Computed values

The reaction Sn-O + NH3 → Sn-NH2 + H-O of one molecule with one Sn-O bond in ZnSnO$_3$ (amorphous) (typical Sn–O bond of 2.06 Å, with 6 O around the attacked Sn and 2 Zn plus 2 Sn on the leaving O, at angles of 91°, 98° and 104° to the bond, after reaction) was studied in r²SCAN+rVV10 (remark: a learned potential made the glass; other bonds change too; the attacked bond doesn't fully break), where its Sn–O distance (attacked atom to leaving atom) equals 2.39 angstrom, its Sn–N distance (attacked atom to the molecule's N) equals 2.11 angstrom, its distance between the attacking molecule's nitrogen and the transferring hydrogen equals 2.92 angstrom and its distance of the transferred hydrogen atom from the leaving oxygen atom equals 1.00 angstrom.
Within RPBE//rev-vdW-DF2, the HfF* → Hf* + F* step on HfSi(210) terminated by Si (axes b < c < a) is found to have a transition-state energy relative to the adsorbed reactant of 1.61 eV.
Within LAK on r²SCAN geometries, an O atom (bonded to 1 Ga and 3 Zn; 3.53 Å from the defect) at an O vacancy (charge 0; the missing O was bonded to 1 Ga and 2 Zn; nearest metals Ga at 1.5 Å, Zn at 1.5 Å, Zn at 2.1 Å, Ga at 3.2 Å and Zn at 3.4 Å) in a-GaZnO (Ga:Zn = 1:2) (remark: such values missed their lab check; a learned potential made the glass) is found to have a C_Q(¹⁷O) of 3.34 MHz.
Within PBEsol ΔSCF on HSE06 geometries, an O atom (bonded to 3 Ga at 1.87 to 1.92 Å; 3.0 Å from the defect's centre; 4.6 Å into the amorphous InGaZnO4 from the other interface) at an O vacancy (charge +2; 6.5 Å into the amorphous InGaZnO4 from the interface) in a stack of amorphous HfO$_2$/amorphous InGaZnO$_4$ heterostructure (remark: atoms' shifts narrowly missed their lab check; one small model of the interface) is found to have an oxygen 1s binding energy minus its average over the interior of the amorphous InGaZnO$_4$ lacking the defect of 1.19 eV, an O 1s ΔBE (initial-state part, ref. mean BE inside a-InGaZnO$_4$ without the defect) of 0.96 eV and a screening contribution to the O 1s binding-energy shift with respect to the average inside the a-InGaZnO$_4$ without the defect of 0.23 eV.